Calculated properties

GFN1-xTB (tight binding) predicts that SnSi$_7$C$_8$ [R3m] ((0001) in-plane biaxial strain of -1%) has an average electron effective mass of 0.76 m_e.
r2SCAN predicts that D03-ordered triiron aluminide (pressurized to 5 GPa) (remark: doubtful) has a cell volume per atom of 11.7 A^3/atom.
LDA gives Ga4Al2N3P3 [P3m1] a calculated bandgap of 0.00 eV.
PBE+U predicts that Rb$_3$FeNi$_2$F$_9$ [P6$_3$/mmc] has a formation enthalpy of -2.70 eV per atom.
r2SCAN+D3(BJ) gives WMo$_3$S$_8$ [Pmm2] a density ρ of 5.624 g/cm3, a mean distance to the closest neighbouring atom of 2.400 Å, a lattice constant a of 3.169 Å, a unit-cell parameter b of 12.36 Å, a unit cell dimension c of 5.489 Å and an average distance from the W site to its 6 nearest neighbors of 2.401 Å.
PBEsol gives In$_2$AlP$_2$As [P3m1] an isotropic shear modulus μ (Hill approximation) of 33.78 GPa, a polycrystalline Young's modulus (Hill) of 86.96 GPa, an elastic tensor component C$_{11}$ of 118.9 GPa, an elastic tensor component C$_{12}$ of 44.95 GPa and an elastic tensor component C$_{13}$ of 38.56 GPa.
AM05 predicts that Mg$_2$ZrGeO$_6$ [R3] has a cell volume per atom of 10.8 A^3/atom.
PBE gives Ni$_2$GaAs [Pmn2$_1$] a cell volume per atom of 13.8 A^3/atom.
PBEsol predicts that palladium diphosphide [C2/c] ((001) in-plane biaxial strain of +1%) (remark: doubtful: the gap is so narrow that the bands may be inverted) has an average electron effective mass of 0.20 m_e.
LDA (VWN) gives RuNbO$_4$ [Cmmm] a total magnetic moment per atom of 0.12 μB/atom.
PET-OMat-S (machine-learned potential) gives LiZn [Pm-3m] an isotropic shear modulus μ (Hill approximation) of 18.12 GPa, a polycrystalline Young's modulus (Hill) of 46.37 GPa, an energy per atom referenced to the Fd$\bar{3}$m structure of 58.41 meV/atom and a Poisson's ratio (Voigt–Reuss–Hill average) of 0.280.
LDA gives Cs2AgSbCl6 double perovskite [Fm-3m] an average electron effective mass of 0.34 m_e.
PET-MAD-S 1.6 (machine-learned potential) gives TlInNP [R3m] (at 3 GPa) a cell volume per atom of 20.4 A^3/atom.
PBEsol predicts that zinc metasilicate ilmenite (remark: doubtful) has a directional harmonic mean hole mass ⟨1/m$_h$*⟩⁻¹ of 2.467 m_e.
PBE gives TaNbN$_2$ [Imm2] an isotropic aggregate V$_S$ of 4.606 km/s and a θ$_D$ from the mean sound velocity of 682.2 K.
LDA predicts that TiV$_3$O$_8$ [P2/m] ((001) in-plane biaxial strain of +1%) has a density of electronic states g(E) within roughly 0.4 eV on either side of the Fermi level of 0.512 states/eV per atom, a spin polarisation in the vicinity of the Fermi level of 82.14 % and a largest atomic spin magnetic moment of 1.310 μ_B.